Computed values

Task: estimate the PBE+D3(BJ) result for tetradymite-type Sb2SeTe2 ((0001)-plane biaxial strain: -1.6%).
Answer: ε⊥ (normal to the (0001) plane) 1.728 %